Computed values

Crystal  System  Theory  Remark  Result
gaseous CuCp(CNMe)  name: (cyclopentadienyl)(methyl isocyanide)copper  B2GP-PLYP-D3(BJ)//ωB97X-D3(BJ)  not checked against measurements; the ion is at best metastable  anion vertical detachment energy 0.91 eV
gaseous RhCp(CO)(PMe3)  name: carbonyl(cyclopentadienyl)(trimethylphosphine)rhodium  r²SCAN-D4//ωB97X-D3(BJ)  not checked against measurements; the ion is at best metastable  anion vertical detachment energy 0.76 eV
gaseous Mo(CO)2(NH3)  name: amminedicarbonylmolybdenum  B2GP-PLYP-D3(BJ)//ωB97X-D3(BJ)  not checked against measurements  anion vertical detachment energy 0.75 eV
gaseous B(PH3)  name: (phosphine)boron  B2GP-PLYP-D3(BJ)//ωB97X-D3(BJ)  not checked against measurements  anion vertical detachment energy 1.02 eV
gaseous AlCl3(PMe3)  name: trichloro(trimethylphosphine)aluminium  ωB97M-V//ωB97X-D3(BJ)  not checked against measurements; the ion is at best metastable  anion vertical detachment energy (the anion is in loosely held pieces) 2.71 eV
gaseous Fe(allyl)  name: (allyl)iron  PBE0-D3(BJ)//ωB97X-D3(BJ)  not checked against measurements  anion vertical detachment energy 0.91 eV
gaseous Fe(CO)4(CNMe)  name: tetracarbonyl(methyl isocyanide)iron  B2GP-PLYP-D3(BJ)//ωB97X-D3(BJ)  not checked against measurements; spin-contaminated  anion vertical detachment energy (the anion is in loosely held pieces) 2.89 eV
gaseous ZrEt  name: ethylzirconium  B2GP-PLYP-D3(BJ)//ωB97X-D3(BJ)  not checked against measurements; spin-contaminated  anion vertical detachment energy 0.63 eV
gaseous CH2NH2  name: aminomethyl radical  CCSD(T)//ωB97X-D3(BJ)  not checked against measurements; the ion is at best metastable  anion vertical detachment energy 0.35 eV
gaseous CoO  name: cobalt monoxide  ωB97M-V//ωB97X-D3(BJ)  not checked against measurements; the double hybrid and the other functionals disagree; a ground state's spin is unsure  anion vertical detachment energy 1.59 eV
gaseous OsS2  name: osmium disulfide  B2GP-PLYP-D3(BJ)//ωB97X-D3(BJ)  not checked against measurements; not a one-electron transition, so may not be a spectrum's first strong band  anion vertical detachment energy 3.14 eV
gaseous RuF3(OH)  name: trifluoro(hydroxo)ruthenium  B2GP-PLYP-D3(BJ)//ωB97X-D3(BJ)  not checked against measurements  anion vertical detachment energy 4.08 eV
gaseous IrCp(PF3)  name: (cyclopentadienyl)(trifluorophosphine)iridium  PBE0-D3(BJ)//ωB97X-D3(BJ)  not checked against measurements  anion vertical detachment energy 2.09 eV
gaseous BCl(OEt)  name: chloro(ethoxo)boron  PBE0-D3(BJ)//ωB97X-D3(BJ)  not checked against measurements; an electronic state is unsure  anion vertical detachment energy (the anion is in loosely held pieces) 4.16 eV
gaseous ReO2F  name: fluorodioxorhenium  ωB97M-V//ωB97X-D3(BJ)  not checked against measurements; spin-contaminated  anion vertical detachment energy 2.62 eV
gaseous SiF2Cl2  name: dichlorodifluorosilane  ωB97M-V//ωB97X-D3(BJ)  not checked against measurements  anion vertical detachment energy 2.74 eV